First-principles data

crystal  case  theory  remark  P.E. w.r.t. the resting slab and a non-interacting projectile [eV]
rearranged form of amorphous SiO2 with F  one impact of a neutral 35 eV Ar atom, incident along the normal, aimed at a point 0.1 Å from the middle of the widest gap between the top atoms, on a line that passes 1.84 Å from F 0.5 Å below the top and 1.56 Å from O 1.2 Å below the top, slab at 0 K, at the moment of the greatest force on the projectile  RPBE on r2SCAN geometries  not checked against measurements; one trajectory, not a mean; a learned potential made the glass  17.30
bare W(100)  one impact of a neutral 15 eV He atom, incident along the normal, on a line that passes 1.19 Å from W at the top and 1.11 Å from W 1.5 Å below the top, slab at 0 K, at the moment of the greatest force on the projectile  PBEsol on r2SCAN geometries  not checked against measurements; one trajectory, not a mean  9.60
fluorinated monoclinic HfO2(-111), with 18.3 F per nm²  one impact of a neutral 15 eV Ar atom, incident along the normal, aimed at a point 0.1 Å from the highest Hf atom, on a line that passes 0.54 Å from F 1.8 Å above the top and 0.10 Å from Hf at the top, slab at 0 K, at the moment of the greatest force on the projectile  HSE06 on r2SCAN geometries  not checked against measurements; one trajectory, not a mean  5.46
uncovered Pt(111) substrate  one impact of a neutral 14.3 eV Xe atom, incident at 45° from the normal, on a line that passes 1.84 Å from Pt at the top and 1.91 Å from Pt at the top, slab at 0 K, at the moment of the greatest force on the projectile  r²SCAN  not checked against measurements; one trajectory, not a mean  4.85
Cl-Si(100)(2×1) with one Si-Cl bond on each dimer atom  one impact of a neutral 25 eV Ar atom, incident along the normal, aimed at a point 0.1 Å from the highest Si atom, on a line that passes 0.75 Å from Cl 1.9 Å above the top and 0.10 Å from Si at the top, slab at 0 K, at the moment of the greatest force on the projectile  RPBE on r2SCAN geometries  not checked against measurements; one trajectory, not a mean  10.84
(0001) face of graphite  one impact of a neutral 48 eV Ar atom, incident along the normal, aimed at a point 0.1 Å from the middle of the widest gap between the top atoms, on a line that passes 1.32 Å from C at the top and 1.36 Å from C at the top, slab at 0 K, at the moment of the greatest force on the projectile  PBEsol on r2SCAN geometries  not checked against measurements; one trajectory, not a mean  20.60